| crystal | system | functional | remark | krypton partial charge from Bader analysis [e] | largest atomic displacement u_max (glass atoms only) [angstrom] | distortion energy of the glass matrix [eV] | strain energy remaining after removal of the gas [eV] |
|---|---|---|---|---|---|---|---|
| a-SnO2 | one Kr atom, at one cell's bottleneck, in a ring of 5 Sn and 5 O atoms, centred 1.56 Å from the nearest atom of the undisturbed glass, closest contact Kr to O 2.45 Å, at the transition state | r2SCAN+rVV10 | a learned potential made the glass; bonds of the glass change; a lower path may be missing | 0.02 | 1.13 | 2.50 | 0.04 |
| a-MgSiO3 | one Kr atom, at one cell's bottleneck, in a ring of 3 Mg, 6 Si and 9 O atoms, centred 1.11 Å from the nearest atom of the undisturbed glass, closest contact Kr to O 2.61 Å, at the transition state | r2SCAN+rVV10 | a learned potential made the glass; bonds of the glass change; a lower path may be missing | -0.02 | 1.68 | 3.24 | 0.05 |